First-principles data

In-Zn-O in the amorphous phase (In:Zn at. ratio 2:1), nearest metal to an H on metal at interstitial H (charge -1)
functional: r2SCAN ΔSCF
remark: not checked against measurements; a learned potential made the glass; some sites may ionize in a larger cell; some sites include a lasting rearrangement of the glass; most sites probably have a lower form
1σ width of the Zn 2p core-level shift (CLS) distribution for the 16 sites where that species is Zn: 0.27 eV

amorphous InGaZnO_x (In/Ga/Zn molar ratio 3/2/1), metal atom (of those within 4 Å) whose 1s level changes most at an O vacancy (charge +2)
functional: LAK ΔSCF on r2SCAN geometries
remark: not checked against measurements; a learned potential made the glass; most sites include a lasting rearrangement of the glass
1σ width of the Zn 2p core-level shift (CLS) distribution for the 9 sites where that species is Zn: 0.43 eV

low-density amorphous structure of InGaZnO4 at 5.24 grams per cubic centimetre, metal atom (of those within 4 Å) whose 1s level changes most at interstitial H (charge +1)
functional: HSE06 ΔSCF on r2SCAN geometries
remark: not checked against measurements; a learned potential made the glass; some sites include a lasting rearrangement of the glass
1σ width of the Zn 2p core-level shift (CLS) distribution for the 16 sites where that species is Zn: 0.33 eV